First-principles data

Crystal	Space group	Case	Method	Remark	Result
ZnIrBa2O6	Fm-3m	-	r2SCAN meta-GGA	not the ground state	largest local magnetic moment (spin contribution) 1.313 Bohr magnetons
Nb2SSe3	P-6m2	-	HSE06+D3(BJ)	-	electronic DOS in a window of about ±0.4 eV centered on the Fermi energy 0.606 states/eV per atom
SnGe7SeTe7	P1	neutral antisite Se on the Te sublattice (Se_{Te}) (site 6 of 7), relative to the pure elements, supercell of 32 atoms	r2SCAN meta-GGA	doubtful: it includes the strain energy of another functional's geometry	E_form -0.29 eV
Sb5Se8 (001) surface	F-43m	film thickness 17.5 Å	HSEsol	doubtful: the cells may differ in a second way, such as a distortion that only some of them made, so their differences needn't come from the stated change	electronic DOS in a window of about ±0.2 eV centered on the Fermi energy 0.191 states/eV per atom
Pb5S3Te2	R-3m	-	HSE06 hybrid DFT	doubtful	average electron effective mass 0.17 m₀
In6MgCa2	-	(10-10) slab, approximately 11 Å thick, indexed in the ordered unit cell, with Ga on the outermost In sites	DFT (PBEsol)	-	electronic DOS in a window of about ±0.2 eV centered on the Fermi energy 0.401 states/eV per atom
NaAlSe2	I-42d	(110) surface, 9.4 Å film	DFT (PBEsol)	doubtful: this method may have relaxed the cell to another structure than the given one	conduction band minimum below the vacuum level 3.01 eV
TiWSi2 (100) surface	Pmn2_1	film thickness 7.9 Å	DFT (PBEsol)	-	electronic DOS in a window of about ±0.2 eV centered on the Fermi energy 0.764 states/eV per atom
CaMnCl6	C2	sheet, 2 layers	HISS	-	conduction band minimum below the vacuum level 6.61 eV
PtCoSr2O6 (100) surface	I4/m	film thickness 5.2 Å	HSE06 hybrid DFT	doubtful: it includes the strain energy of another functional's geometry	surface formation energy 0.85 J/m2
Zr2Co2Au	P4/mbm	(100) surface, 3.4 Å film	PBEsol+SOC	-	electronic DOS in a window of about ±0.2 eV centered on the Fermi energy 1.083 states/eV per atom; largest local magnetic moment (spin contribution) 0.725 Bohr magnetons; max. abs. orbital moment on a single atom 0.057 Bohr magnetons
Zn3HgCd2Se6	Cm	neutral Se vacancy (V_{Se}) (next to 2 Cd and 2 Zn), relative to the pure elements, supercell of 36 atoms	PET-OMAD-S (machine-learned potential)	-	E_form 2.50 eV